First-principles data

crystal  system  method  remark  log10[k(800 °C)/s⁻¹], starting from the adsorbed state  log10[k(1000 °C)/s⁻¹], starting from the adsorbed state
clean Si(001)-2×1, with one P atom in the nearest like top site that isn't bonded to the site  reaction SiH3CH3(g) → SiH2CH3* + H* (dissociative adsorption) at the two atoms of one dimer (bare Si and bare Si), 2.36 nm² cell  transition-state theory on rev-vdW-DF2//r2SCAN+rVV10  r2SCAN+rVV10 missed its lab check on barriers  10.3  10.6